DFT results

Within DFT (r2SCAN), Cu diffusion along the symmetrical [1-10] tilt boundary (Σ = 3, (111) boundary plane) in face-centred cubic Ir (remark: this method missed its lab check) is found to have a Cu_Ir–V_Ir pair migration barrier along [1-10] of 2.05 eV and a Cu_Ir–V_Ir pair migration barrier along [11-2] of 2.05 eV.